Calculated properties

Ru3AlNi2 [P3m1] by PBEsol+SOC -> mean density of states in a window of roughly ±0.2 eV centred on E$_{F}$ 0.823 states/eV per atom
Mg3ZnGe2O8 [R-3m] by rigid-ion Morse (force field) -> wavenumber of the lowest-lying optical phonon at the Brillouin zone centre (negative if imaginary) 165.7 1/cm
barium calcium silver arsenide BaCaAg$_{2}$As$_{2}$ [P$\bar{3}$m1, #164], -2% isotropic strain within the (11$\bar{2}$0) plane by PBEsol -> wavenumber of the lowest-lying optical phonon at the Brillouin zone centre (negative if imaginary) 16.00 1/cm
Nb$_{6}$Mn$_{4}$AgPd intermetallic [I4/mmm, #139] by optB86b-vdW -> mean density of states in a window of roughly ±0.4 eV centred on E$_{F}$ 0.755 states/eV per atom, mixing energy relative to Nb$_{3}$Mn$_{2}$Pd and Nb$_{3}$Mn$_{2}$Ag in the P4/mmm structure 3.711 meV/atom
aluminum ruthenium boride AlRu$_{2}$B$_{2}$ [P4/mbm, #127] by AM05 -> E$_{form}$ -0.4 eV atom⁻¹
MnPtF6 [R-3] by PBEsol -> largest local magnetic moment (spin contribution) 3.915 μB
RuAu3 [P-6m2] by BEEF-vdW -> magnetic moment 0.3 Bohr magnetons per atom
Sr2Mg3O5 [Immm], +1.6% uniaxial strain along [001] by HSE06 -> computed band gap 3.3 eV
gallium aluminum nitride GaAl$_{7}$N$_{8}$ [Cmmm, #65], +2% isotropic strain within the (001) plane by PBEsol -> atomic volume 9 Å^3/atom
Fr$_{2}$PI$_{5}$ [I4mm, #107] by HSE06 -> highest phonon frequency at q = 0 for the cell used in the calculation 336.1 1/cm
TlCdRhCl6 [P312] by SCAN+rVV10 -> CBM effective mass 1.10 mₑ
barium calcium cadmium oxide BaCaCdO$_{3}$ [Cmcm, #63] by r²SCAN -> atomic volume 18 Å^3/atom
Fe$_{3}$Co$_{4}$Ga intermetallic [P4/mmm, #123] by PBEsol (remark: without LO-TO splitting) -> highest phonon wavenumber at q = 0 (without LO–TO splitting) 306 1/cm
MgTiGa$_{2}$ intermetallic [P4/mmm, #123], [001] axis strained by +1.6%, remaining dimensions unchanged by HSE06 (remark: without LO-TO splitting) -> highest phonon wavenumber at q = 0 (without LO–TO splitting) 323 1/cm
InGaBSb$_{3}$ [Cc, #9] by PBEsol -> E$_{form}$ 0.1 eV atom⁻¹
HfPd5 [P2/m] by LDA (VWN) -> mean density of states in a window of roughly ±0.4 eV centred on E$_{F}$ 0.560 states/eV per atom
Hf$_{2}$Pt$_{2}$ZnHg intermetallic [P$\bar{1}$, #2] by HSE06 -> atomic volume 18 Å^3/atom
GaAl3AsSb3 [R3m], -1.5% uniaxial strain along [1-100] by r2SCAN+D4+SOC -> computed minimum direct band gap 0.416 eV
lithium aluminum gallium iodide Li$_{2}$AlGaI$_{8}$ [C2, #5], [001] axis strained by +1.5%, remaining dimensions unchanged by r²SCAN (remark: without LO-TO splitting) -> highest phonon wavenumber at q = 0 (without LO–TO splitting) 339 1/cm
ScAsS$_{2}$ [P1, #1] by HSE06 (remark: doubtful) -> CBM effective mass 0.51 mₑ
monoclinic CaGe$_{2}$O$_{5}$ by r2SCAN+D3(BJ)-ATM -> computed minimum direct band gap 3.564 eV
Ge$_{2}$Ga$_{2}$Se$_{5}$ [R3m, #160] by rVV10 -> density 5.291 g/cm3, nearest-neighbor distance averaged over all atoms 2.620 angstrom, unit cell dimension a 3.848 angstrom, c-axis lattice parameter 49.89 angstrom, ⟨d⟩ from the Ga site to its 6 NNs 2.709 angstrom
Hf$_{4}$Zr$_{2}$TiCrN$_{4}$ [Imm2, #44] by r²SCAN -> magnetic moment 0.2 Bohr magnetons per atom
magnesium mercury sulfide MgHg$_{3}$S$_{4}$ [P$\bar{4}$3m, #215] by r2SCAN+rVV10 -> computed band gap 0.8 eV